Calculated properties

When ordered AlW0.5Mo0.5 (C2/m, No. 12) (+1% biaxial strain in the (001) plane) is calculated with r2SCAN meta-GGA, the V/N is 15 Å³/atom.